Computed values

Within the study of adsorption in HSE06 (starting from r²SCAN's structures), the MoW (010) surface [Cmmm] is found to have a CO adsorption energy (HSE06) of -2.094 eV. the CuPt-ordered AlAs₂Ga (112̄0) surface was studied in the study of adsorption in HSE06 (starting from r²SCAN's structures), where its CO adsorption energy (HSE06) equals -0.51 eV. the CdMg₂Se₂Te (110) surface [Cmc2₁] was studied in the study of adsorption in HSE06 (starting from r²SCAN+rVV10's structures), where its CO adsorption energy (HSE06) equals -0.37 eV. the AgAl₂CuTe₄ (100) surface [I4̄] was studied in the study of adsorption in HSE06 (starting from r²SCAN's structures), where its CO adsorption energy (HSE06) equals -0.62 eV. Within the study of adsorption in HSE06 (starting from r²SCAN+rVV10's structures), the (100) surface of CoZr6Cl15 [Im-3m] is found to have a CO adsorption energy (HSE06) of -0.38 eV.